DFT results

| formula | symmetry | method | r2SCAN gap with the coupling [eV] |
|---|---|---|---|
| C12H12ClCuN4O4S4 | P-1 | r²SCAN + spin-orbit coupling | 2.14 |
| K1 P2 Pt1 Rb1 | Cmcm | r²SCAN + spin-orbit coupling | 0.68 |
| ordered LiTlSe0.5S1.5 | C2 | r²SCAN + spin-orbit coupling | 1.40 |
| N2 Nb1 O1 Y1 | Pmc21 | r²SCAN + spin-orbit coupling | 1.57 |
| Cs2Ag2SrBr6 | C2/m | r²SCAN + spin-orbit coupling | 3.08 |
| α-ZnP2O6 | - | r²SCAN + spin-orbit coupling | 5.71 |
| Ba3 O9 Sc2 U1 | P-3m1 | r²SCAN + spin-orbit coupling | 1.86 |
| Fr2Pb2Ge2O7 | P-3m1 | r²SCAN + spin-orbit coupling | 3.69 |
| Cs2Li2TeSe | P4mm | r²SCAN + spin-orbit coupling | 2.42 |
| Ir2 Sb2 Sc1 Ta1 | Pmn21 | r²SCAN + spin-orbit coupling | 0.72 |
| Ba7 H12 I2 | P-6 | r²SCAN + spin-orbit coupling | 3.46 |
| C2H5N5 | P21/c | r²SCAN + spin-orbit coupling | 4.23 |